Simulation summary

Q: What does r2SCAN give for trigonal Al4 Ga1 In1 P6 (space group No. 156) (remark: doubtful: the cell and its end members may not have kept one structure)?
A: The energy of mixing from GaAl2P3 and InAl2P3 in the P3m1 structure is 3.773 meV/atom.